Computed values

HSE06 (relaxed in HSE06) gives O_i in a-In-Ga-Zn-O (In:Ga:Zn = 1:3:2) (site forming a peroxide in charge state 0, one O bonded to Ga (1.87 Å) and Zn (2.03 Å), the other to Zn (2.13 Å) and In (2.20 Å)) (remark: a learned potential made the glass; not checked against measurements, and a related check on crystals missed; the RPA puts such levels lower in energy; one site in one model; includes a lasting rearrangement of the glass) a (0/2-) CTL below the CBM of 1.07 eV.
HSE06 (relaxed in HSE06) predicts that STHs (O-O peroxide defect, q = +2) in a-In-Ga-O (In/Ga = 2/1) (in a few-Å radius around an O site at the VB edge, original nearest neighbors Ga 1.86 Å, Ga 1.87 Å, In 2.15 Å) (remark: a learned potential made the glass; not checked against measurements, and a related check on crystals missed; one site in one model) has a (2+/0) CTL below the CBM of 1.36 eV and a (2+/0) CTL above the VBM of 1.23 eV.
DD-PBE0 predicts that O at an interstitial site in amorphous In-Ga oxide (In:Ga = 1:2 at. ratio) (site relaxing to an O–O peroxide dimer in the 0 charge state, with neighbors Ga at 1.83 Å and In at 2.26 Å on one end, two In at 2.14 and 2.45 Å on the other) (remark: a learned potential made the glass; not checked against measurements, and a related check on crystals missed; one site in one model; includes a lasting rearrangement of the glass) has a (0/2-) CTL below the CBM of 1.62 eV and a (0/2-) CTL above the VBM of 2.23 eV.
HSE06 gives O_i in a-In-Ga-Zn-O (In:Ga:Zn = 2:1:1) (at a site where it relaxes in charge state 0 to a peroxide ion, with O–In bonds of 2.25, 2.27 and 2.28 Å on one O and 2.15 and 2.59 Å on the other) (remark: a learned potential made the glass; not checked against measurements, and a related check on crystals missed; the RPA puts such levels lower in energy; one site in one model) a (0/2-) CTL below the CBM of 1.24 eV.
HISS predicts that an interstitial O2 molecule in amorphous In-Zn oxide (In:Zn = 1:2) (at a site beside a void where it rests at charge 0 as a triplet O2 molecule, with O bonded to In at 2.62 Å, and O bonded to no metal) (remark: a learned potential made the glass; not checked against measurements, and a related check on crystals missed; one site in one model) has a (0/2-) CTL below the CBM of 0.96 eV, a (0/1-) CTL below the CBM of 1.16 eV and a (1-/2-) CTL below the CBM of 0.76 eV.
HSE06 predicts that N on O's site in amorphous In-Zn oxide (In:Zn = 5:1) (at an O site originally bonded to In at 2.08 Å, In at 2.13 Å, In at 2.17 Å, In at 2.27 Å) (remark: a learned potential made the glass; not checked against measurements, and a related check on crystals missed; the RPA puts such levels lower in energy; one site in one model) has a (1+/1-) CTL below the CBM of 0.55 eV.
DD-PBE0 predicts that O_i in a-In-Ga-Zn-O (In:Ga:Zn = 2:3:1) (at a site where it rests at charge 0 as a peroxide ion, with O bonded to In at 2.12 Å, In at 2.19 Å, and O bonded to Ga at 2.00 Å, Ga at 2.03 Å) (remark: a learned potential made the glass; not checked against measurements, and a related check on crystals missed; one site in one model) has a (0/2-) CTL below the CBM of 1.65 eV and a (0/2-) CTL above the VBM of 2.09 eV.
HSE06 (relaxed in HSE06) predicts that interstitial O in amorphous Ga-Zn oxide (Ga:Zn = 1:2) (at a site where it rests at charge 0 as a peroxide ion, with O bonded to Zn at 1.97 Å, Zn at 2.04 Å, Zn at 2.20 Å, and O bonded to Zn at 2.01 Å, Ga at 2.20 Å, Zn at 2.50 Å) (remark: a learned potential made the glass; not checked against measurements, and a related check on crystals missed; one site in one model) has a (0/1-) CTL below the CBM of 0.64 eV and a (0/1-) CTL above the VBM of 2.19 eV.
r2SCAN predicts that nitrogen incorporated in place of oxygen in an amorphous oxide of In, Ga and Zn in the atomic ratio 2:2:1 (O site with d(O–Ga) = 1.89 Å and d(O–In) = 2.08, 2.09 Å in the defect-free cell) (remark: a learned potential made the glass; not checked against measurements, and a related check on crystals missed; a single hole may be bound too weakly; one site in one model) has a (1+/0) CTL below the CBM of -0.04 eV, a (0/1-) CTL below the CBM of 0.82 eV, a (1+/0) CTL above the VBM of 1.52 eV and a (0/1-) CTL above the VBM of 0.66 eV.
r2SCAN gives interstitial O in amorphous InGaZnO4 (cooled at 270 K/ps) (at a site where it rests at charge 0 as a peroxide ion, with O bonded to Zn at 2.00 Å, In at 2.07 Å, Ga at 2.30 Å, and O bonded to Ga at 1.95 Å, In at 2.31 Å, In at 2.56 Å) (remark: a learned potential made the glass; not checked against measurements, and a related check on crystals missed; a single hole may be bound too weakly; one site in one model) a (0/1-) CTL below the CBM of 0.80 eV and a (0/1-) CTL above the VBM of 0.68 eV.
r2SCAN gives amorphous indium gallium oxide (3:1 In:Ga) with one O replaced by N (first shell of the O site before the defect is introduced: Ga at 1.93 Å, In at 2.14, 2.16 and 2.27 Å) (remark: a learned potential made the glass; not checked against measurements, and a related check on crystals missed; the RPA puts such levels lower in energy; one site in one model) a (1+/1-) CTL below the CBM of 0.48 eV.
HISS predicts that F on O's site in amorphous In-Ga-Zn oxide (In:Ga:Zn = 4:1:1) (at an O site originally bonded to Ga at 1.82 Å, In at 2.11 Å, In at 2.17 Å) (remark: a learned potential made the glass; not checked against measurements; one site in one model) has a (1+/1-) CTL below the CBM of -1.32 eV.